Sn at the Sb position (Sn_Sb) in Zr2Pt2GaSb (I-42d) was studied in r2SCAN with HSE06 band edges, where its acceptor ionization energy (-/0) equals 0.04 eV and its (-/0) CTL below the CBM equals 1.36 eV.